First-principles data

* Pm-3m YZn(100) on I4/mmm Ba4As2O(001): r²SCAN+rVV10 shortest distance across 2.41 Å, interface dipole 1.56 eV
* monoclinic Sr2B2O5(001) covered by cubic Bi2Sn2O7(110): r²SCAN+rVV10 work of separation 1.03 J/m², shortest distance across 2.07 Å, interface dipole 1.33 eV
* rock-salt MgO(100)/hexagonal AlN(10-10) heterointerface: r²SCAN+rVV10 with HSE06 band edges valence offset (film less substrate) -1.10 eV, conduction offset (film less substrate) -0.0528 eV; vs observed: the interface of AlN with MgO: valence band offset = 0.2 eV (AlN's edge is the higher, film, XPS), conduction band offset = 1.5 eV (MgO's edge is the higher, film, XPS)
* cubic ZrO2(111) covered by trigonal Hf2N2S(0001): r²SCAN+rVV10 work of separation 2.97 J/m², shortest distance across 2.09 Å, interface dipole -0.0738 eV
* cubic BaTe(100) covered by rock-salt ErAs(100): r²SCAN+rVV10 (remark: this method failed a lab check: work of separation) work of separation 0.497 J/m²
* rhombohedral PdCoO2(0001) covered by C15 YNi2(111): r²SCAN+rVV10 work of separation 5.14 J/m², shortest distance across 2.18 Å, contact potential -4.12 eV
* Zr2GeTe (R3m): r2SCAN shear modulus 59 GPa, Young's modulus 148 GPa
* Cmce Ga(001) on Fm-3m CaF2(111): r²SCAN+rVV10 with HSE06 band edges (remark: this method failed a lab check: a barrier's change between two metals on one substrate) electron barrier 3.39 eV, hole barrier 6.10 eV